Formula	Space group	Method	Result
Ho3TaO7	C2221	DFT (r2SCAN)	bulk modulus 157 GPa
YCuO2	P4/nmm	DFT (r2SCAN)	energy of formation -2.17 eV/atom